SiO$_2$ on Si$_{0.75}$Ge$_{0.25}$(110) with the in-plane lattice parameter of the Si$_{0.75}$Ge$_{0.25}$ fixed to that of Si, Si dangling bond (backed by three Si, a centre of the Pb family) near the interface, 0.7 Å into the Si0.75Ge0.25 from interface 2, total charge 0, reaction: Si• + H2O → Si-OH + H
functional: RPBE
remark: one path at one site in one model; the bonds that change differ from those named; the released atom ends up bonded, not free; not checked against measurements
apparent reaction barrier measured from the isolated neutral dangling bond and gaseous H$_2$O: 1.67 eV